{"compound": "Re3Se4Cl", "space_group": "P-1", "method": "r2SCAN+rVV10 shifted to the HSE06 gap", "n(589 nm) at 40° from c": 3.87, "refractive index at 589 nm in a direction 41° from the b axis": 4.26, "refractive index for 589 nm light polarised at an angle of 40° to the a-axis": 4.56}
{"compound": "Tb3AcS6", "space_group": "P21/m", "method": "r2SCAN+rVV10 shifted to the HSE06 gap", "a-axis refractive index at 589 nm": 2.59, "refractive index along c* at a wavelength of 589 nm": 2.62, "n (E ∥ b, λ = 589 nm)": 2.62}
{"compound": "NiAsO4·H2O", "space_group": "C2/c", "method": "r2SCAN+U shifted to the HSE06 gap", "n(589 nm) at 53° from c": 1.96, "n (E ∥ b, λ = 589 nm)": 2.26, "refractive index for 589 nm light polarised at an angle of 29° to the a-axis": 2.42}
{"compound": "tetragonal Al1 As1 O6 V1", "space_group": "P42nm", "method": "r2SCAN+U shifted to the HSE06 gap", "n⊥c (λ = 589 nm)": 2.17, "index of refraction along c at a wavelength of 589 nm": 2.31}
{"compound": "triclinic C17H16O5", "space_group": "P-1", "method": "r2SCAN+rVV10 shifted to the HSE06 gap", "refractive index for 589 nm light polarised at an angle of 13° to the a-axis": 1.56, "refractive index at 589 nm in a direction 16° from the b axis": 2.03, "refractive index (589 nm, nearly ⊥ ab plane)": 2.72}
{"compound": "monoclinic Na1 Sb1 Se2", "space_group": "C2/c", "method": "r2SCAN+rVV10 shifted to the HSE06 gap", "refractive index for 589 nm light polarised at an angle of 12° to the a-axis": 3.53, "n (E ∥ b, λ = 589 nm)": 3.54, "n(589 nm) at 22° from c": 4.07}
{"compound": "Mg2CrTa2O8", "space_group": "P-1", "method": "r2SCAN+U shifted to the HSE06 gap", "n(589 nm) at 28° from c": 2.03, "refractive index for 589 nm light polarised at an angle of 17° to the a-axis": 2.06, "refractive index at 589 nm in a direction 46° from the b axis": 2.14}
{"compound": "Tl3LaPu2S6", "space_group": "C2/m", "method": "r2SCAN+rVV10 shifted to the HSE06 gap", "refractive index along c* at a wavelength of 589 nm": 2.52, "a-axis refractive index at 589 nm": 2.60, "n (E ∥ b, λ = 589 nm)": 2.63}
{"compound": "hexagonal La5 O13 Si3", "space_group": "P63/m", "method": "r2SCAN shifted to the HSE06 gap", "n⊥c (λ = 589 nm)": 1.68, "index of refraction along c at a wavelength of 589 nm": 1.69}
{"compound": "Cs2MnInCl6", "space_group": "R-3m", "method": "r2SCAN+U+rVV10 shifted to the HSE06 gap", "n⊥c (λ = 589 nm)": 1.73, "index of refraction along c at a wavelength of 589 nm": 0.54}
{"compound": "CaInPuCl6", "space_group": "P-31c", "method": "r2SCAN+rVV10 shifted to the HSE06 gap", "n⊥c (λ = 589 nm)": 1.77, "index of refraction along c at a wavelength of 589 nm": 1.74}
{"compound": "β2-Na2UF6", "method": "r2SCAN+U shifted to the HSE06 gap", "n⊥c (λ = 589 nm)": 1.54, "index of refraction along c at a wavelength of 589 nm": 1.55}
{"compound": "trigonal O6 Ta2 Zn1", "space_group": "P321", "method": "r2SCAN shifted to the HSE06 gap", "n⊥c (λ = 589 nm)": 2.20, "index of refraction along c at a wavelength of 589 nm": 2.30}
{"compound": "monoclinic Cu4 Fe1 Ge2 S7", "space_group": "C2", "method": "r2SCAN shifted to the HSE06 gap", "refractive index for 589 nm light polarised at an angle of 33° to the a-axis": 3.70, "refractive index at 589 nm in a direction 20° from the b axis": 3.92, "n(589 nm) at 46° from c": 4.01}
{"compound": "C8H16Ag2N8Pt", "space_group": "P-1", "method": "r2SCAN+rVV10 shifted to the HSE06 gap", "n(589 nm) at 34° from c": 1.75, "refractive index at 589 nm in a direction 31° from the b axis": 1.81, "refractive index for 589 nm light polarised at an angle of 13° to the a-axis": 1.98}
{"compound": "CsLuS2", "space_group": "P63/mmc", "method": "r2SCAN+rVV10 shifted to the HSE06 gap", "n⊥c (λ = 589 nm)": 2.31, "index of refraction along c at a wavelength of 589 nm": 2.26}
{"compound": "Rb3Na2ReO6", "space_group": "C2/m", "method": "r2SCAN shifted to the HSE06 gap", "refractive index for 589 nm light polarised at an angle of 32° to the a-axis": 1.94, "n (E ∥ b, λ = 589 nm)": 1.97, "n(589 nm) at 47° from c": 1.97}
{"compound": "BaSrMgSbAs", "space_group": "Cmc21", "method": "r2SCAN+rVV10 shifted to the HSE06 gap", "a-axis refractive index at 589 nm": 3.30, "n (E ∥ b, λ = 589 nm)": 3.75, "index of refraction along c at a wavelength of 589 nm": 3.76}
{"compound": "monoclinic Ag1 Co1 F5", "space_group": "C2/m", "method": "r2SCAN+U shifted to the HSE06 gap", "n(589 nm) at 51° from c": 1.60, "refractive index for 589 nm light polarised at an angle of 25° to the a-axis": 1.85, "n (E ∥ b, λ = 589 nm)": 2.15}
{"compound": "rhombohedral O24 P6 Sr1 Ti4", "space_group": "R-3", "method": "r2SCAN shifted to the HSE06 gap", "n⊥c (λ = 589 nm)": 1.86, "index of refraction along c at a wavelength of 589 nm": 1.87}
{"compound": "triclinic Ni1 O2 Se1", "space_group": "P1", "method": "r2SCAN+U shifted to the HSE06 gap", "n(589 nm) at 28° from c": 2.22, "refractive index for 589 nm light polarised at an angle of 40° to the a-axis": 2.28, "refractive index at 589 nm in a direction 49° from the b axis": 2.57}
{"compound": "SbBO3", "space_group": "P-1", "method": "r2SCAN+rVV10 shifted to the HSE06 gap", "refractive index for 589 nm light polarised at an angle of 54° to the a-axis": 1.91, "n(589 nm) at 40° from c": 2.02, "refractive index at 589 nm in a direction 35° from the b axis": 2.09}
{"compound": "orthorhombic Nd3 O7 Ru1", "space_group": "Amm2", "method": "r2SCAN shifted to the HSE06 gap", "a-axis refractive index at 589 nm": 2.42, "n (E ∥ b, λ = 589 nm)": 2.43, "index of refraction along c at a wavelength of 589 nm": 2.39}
{"compound": "monoclinic Cl1 O4 Se1 Y1", "space_group": "C2/m", "method": "r2SCAN shifted to the HSE06 gap", "n (E ∥ b, λ = 589 nm)": 1.74, "n(589 nm) at 3° from c": 1.84, "index of refraction at 589 nm approximately perpendicular to the bc-plane": 1.87}